DFT results

formula	symmetry	system	functional	remark	result
reaction N$_{2}$H$_{4}$* + F* → NH$_{2}$NH* + HF* on the Pt(111) surface	-	-	RPBE//rev-vdW-DF2	not checked against measurements	reaction energy with each species adsorbed separately -0.37 eV
ferroelectric orthorhombic hafnium oxide	-	N$_\text{O}$–Si$_\text{Hf}$ pair, charge 0, spin 1/2, on the O site with 3 Hf at a mean 2.10 Å, about C1 symmetry, nucleus: O with 4 Hf at 2.11 to 2.27 Å, 2.88 Å from the atom with the most spin	PBEsol on HSE06 geometries	this charge is never the stable one; the electron may be partly the host's own	isotropic hyperfine parameter a for ¹⁷O -5.32 MHz; axial component of the ¹⁷O hyperfine tensor, (A∥ − A$_{iso}$)/2 -3.16 MHz; C$_{Q}$(¹⁷O) -1.53 MHz; spin density integrated over the atom's Voronoi cell 0.019 electrons
a-InGaZnO$_{4}$	-	one N2 molecule, bottleneck of one cell, d(center–nearest atom) = 1.98 Å in the unperturbed host, guest–host d$_{min}$ = 1.60 Å for N···O	r²SCAN on r²SCAN+rVV10 geometries	not checked against measurements; a learned potential made the glass; bonds of the glass change; the gas reacts beyond the saddle; the gas is partly an ion, which semilocal DFT favours; a lower path may be missing	activation energy of permeability (peak of the lowest-barrier path across the glass, gas-phase reference) 4.02 eV; diffusion energy barrier ΔE$_{diff}$ (top of the easiest pathway through the glass, with the lowest-energy site as zero) 2.54 eV
missing Si atom near the Al$_{2}$O$_{3}$/4H-SiC(0001) interface	-	depth 5.9 Å in 4H-SiC from interface 1, Si-face (0001) 4H-SiC/Al$_{2}$O$_{3}$, 4-fold C-coordinated site	HISS	one site in one model; the defect moves or rebonds away from this site; the same calculation in HSE06 missed its lab check	Hubbard U of the defect level, U_eff, with q = +1 as the middle charge state 0.85 eV; Hubbard U of the defect level, U_eff, with q = 0 as the middle charge state -0.42 eV; Hubbard U of the defect level, U_eff, with q = -1 as the middle charge state 0.84 eV
rock salt AlN with Ca on 8.33% of the cation sites and Sn on 8.33% of the cation sites	-	stress-free, one quasi-random Al40Ca4Sn4N48 cell	GGA-PBEsol	not checked against measurements	cell length a 4.177 Å
parallel GaS homobilayer undergoing a sliding-induced stacking transition from AbbA BccB to AbbA CaaC	-	-2% in-plane biaxial strain, sites labeled bottom to top, uppercase for anions and lowercase for cations	rev-vdW-DF2	not checked against measurements; this method probably binds layers somewhat too strongly	interlayer binding energy per unit area 16.07 meV Å⁻²; sliding energy barrier 12.03 meV per unit cell; energy barrier per unit area for interlayer sliding 1.116 meV Å⁻²
amorphous oxide with a metal composition of In:Ga:Zn = 3:1:1	-	O atom (bonded to 3 In and 1 Zn; 3.33 Å from the defect) at interstitial H (charge -1; as H on metal; nearest metals Zn at 1.6 Å, In at 1.9 Å, In at 3.0 Å, In at 3.4 Å and In at 3.5 Å)	HSE06 on r²SCAN geometries	such values missed their lab check; a learned potential made the glass; usually not the lowest form at this charge	¹⁷O QCC (C_Q) 2.60 MHz
amorphous indium zinc oxide with an atomic In:Zn ratio of 1:5	-	Zn atom (with a share of the trapped electrons; neighbours O at 2.00, 2.04 and 2.09 Å; nearest metal Zn at 2.60 Å; 4.53 Å from the defect) at interstitial H (charge -1; as a hydroxyl; nearest metals Zn at 2.5 Å, Zn at 2.5 Å, Zn at 2.5 Å, Zn at 2.6 Å and Zn at 3.1 Å)	r²SCAN	not checked against measurements; a learned potential made the glass; it may ionize in a larger cell; metals trap two of the electrons, and in HSE06 such forms are almost never as stable as charge +1; without the cell's charged background, about 0.2 eV higher per unit of positive charge; with the core hole its sign may differ	initial-state Zn 1s binding energy relative to the average for zinc in the defect-free film 0.71 eV; initial-state Zn 1s core-level shift (CLS) from the same atom's binding energy in the pristine structure 0.66 eV
amorphous indium gallium oxide with an atomic In:Ga ratio of 2:1	-	H atom (of a hydroxyl; nearest O at 0.991 and 1.75 Å; its O has In at 2.16 Å (which has 6 O), In at 2.27 Å (6 O), In at 2.32 Å (6 O)) at interstitial H (charge -1; as a hydroxyl; nearest metals In at 2.5 Å, In at 2.7 Å, In at 2.7 Å, In at 2.7 Å and In at 2.8 Å)	r²SCAN	such values missed their lab check, which had only other elements; a learned potential made the glass; metals trap two of the electrons, and in HSE06 such forms are almost never as stable as charge +1; includes a lasting rearrangement of the glass	²H C_Q 0.213 MHz; asymmetry η$_{Q}$ of the quadrupole coupling tensor 0.06
boron nitride	F$\bar{4}$3m	recoil event initiated on the boron sublattice, E$_{PKA}$ = 97.2 eV, one run, T = 0 K, 184 atoms, CN = 4 (N), initial velocity along [-1 0.15 0.55], 46° off the PKA→bonded neighbor vector, impact parameter b = 0.7 Å to N 2.9 Å ahead	PBEsol on r²SCAN geometries	not checked against measurements	stored energy E$_{stored}$ of the displacement damage after structural relaxation 14.86 eV
amorphous indium zinc oxide with an atomic In:Zn ratio of 5:1	-	O atom (bonded to 4 In; 1.95 Å from the defect) at interstitial H (charge +1; as a hydroxyl; nearest metals In at 2.6 Å, In at 2.8 Å, In at 2.9 Å, In at 2.9 Å and In at 3.1 Å)	HSE06 on r²SCAN geometries	such values missed their lab check; a learned potential made the glass	¹⁷O QCC (C_Q) 1.91 MHz
alpha-Al2O3	R-3c	Hf on Al's site next to a vacancy of O, charge -1, spin 1, about C1 symmetry, nucleus: O with 4 Al at 1.86 to 1.98 Å, 3.23 Å from the atom with the most spin	HSE	the ground state is unsure	integrated p spin density inside the atomic PAW sphere 0.023 electrons